- Ba2SnSbS5 (Cmc21): HSE06 calculated band gap 0.00 eV
- tetragonal I6PoRb2 (I4/m): HSE06 calculated band gap 2.44 eV
- rhombohedral F12K2ScV3 (R-3m): HSE06 calculated band gap 0.00 eV
- Ti5In4Ga (P4/mmm): r2SCAN calculated band gap 0.00 eV
- trigonal Ba3Np2O9Zn (P-3m1): HSE06 calculated band gap 2.63 eV
- C11H13NO2 (C2): HSE06 calculated band gap 4.11 eV
- rhombohedral CrS8Sb3Tl3 (R-3m): r2SCAN+rVV10 calculated band gap 0.00 eV
- cubic CuNi2Se4 (Fd-3m): HSE06 calculated band gap 0.00 eV